orthorhombic Ba2Pt2Zn (space group Immm) by r2SCAN -> imaginary part of the dielectric constant due to interband transitions at 0.5 eV 32, imaginary part of the dielectric constant due to interband transitions at 0.75 eV 26, imaginary part of the dielectric constant due to interband transitions at 1 eV 16, imaginary part of the dielectric constant due to interband transitions at 1.25 eV 14, imaginary part of the dielectric constant due to interband transitions at 1.5 eV 12, imaginary part of the dielectric constant due to interband transitions at 2 eV 12
tetragonal PaTc2Al (space group P4/mmm) by r2SCAN -> Drude plasma frequency 5.70 eV, Fermi velocity v_F (rms) 5.09 ×10⁵ m/s, ρ·λ 8.51 ×10⁻¹⁶ Ω m², lowest Drude plasma frequency 4.97 eV, max. plasma freq. 6.92 eV, figure of merit ρλ along the optimal transport axis 6.32 ×10⁻¹⁶ Ω m²
orthorhombic Ra2ZnPuO6 (space group Immm) by r2SCAN+U -> V/N 15 Å3/atom
triclinic CoI2·2H2O (space group P-1) by HSE06 -> theoretical minimum direct energy gap 3.10 eV, theoretical band gap including spin-orbit coupling 3.01 eV
orthorhombic NaTlCa2O4 (space group Imma) by r2SCAN -> ⟨V_Bader⟩(Na) 7.8 Å3, ⟨V_Bader⟩(Tl) 16.8 Å3, ⟨V_Bader⟩(Ca) 11.4 Å3, ⟨V_Bader⟩(O) 15.1 Å3
orthorhombic MgTi5Zn6 (space group Immm) by r2SCAN -> K_0 104 GPa
orthorhombic CaYFe2O6 (space group Pmn2_1) by r2SCAN+U -> elastic shear modulus 83.5 GPa, Young's modulus E 215 GPa, Poisson's ratio (μ) 0.29, ρ 5.05 g/cm³, bulk modulus 168 GPa, universal anisotropic index 0.17
monoclinic Sc2Cr3Si4 (space group P2_1/c) by r2SCAN -> magnetization 0.19 T, spin polarisation at the Fermi level -14 %